First-principles data

| Crystal | Space group | System | Method | Remark | Result |
|---|---|---|---|---|---|
| LaIr3B2 | P6/mmm | - | r²SCAN | - | Ir quadrupolar coupling constant C_Q (absolute value) 186 MHz; highest ν_NQR(Ir) 102 MHz; principal EFG component V_zz at the B site -0.12 ×10²¹ V/m²; B quadrupolar coupling constant C_Q (absolute value) 0.119 MHz; highest ν_NQR(B) 0.059 MHz |
| scheelite-type SrZnF4 | - | Zn(i), at the allowed chemical potentials that minimize its formation energy | r2SCAN with HSE06 band edges | further charges may be stable | formation energy with the Fermi level at midgap -0.89 eV |
| Ba7TeSe5 | Cmcm | - | r2SCAN+rVV10 | - | density of states at the Fermi level with spin-orbit coupling 0.29 per eV per atom |
| Ag3InGa2Se6 | I-4 | - | HSE06 + spin-orbit coupling | - | intrinsic conductivity per unit relaxation time (σ/τ) at T = 600 K 2.7e-05 ×10¹⁸ per Ω m s |